Calculated properties

Within G0W0 with the Bethe-Salpeter equation (from r2SCAN), orthorhombic SnCaO3 is found to have an energy of the lowest-lying direct excitonic state at the G₀W₀+BSE level of 4.56 eV and a computed binding energy of the exciton associated with the optical gap of 0.32 eV.